Computed values

GLLB-SC gives a two-dimensional structure of Bi2Te2S (biaxially strained in plane by +2%) a computed minimum direct band gap of 1.851 eV.
HSE06 predicts that orthorhombic ScPb2TaO6 [Amm2, no. 38] has a computed minimum direct band gap of 3.963 eV.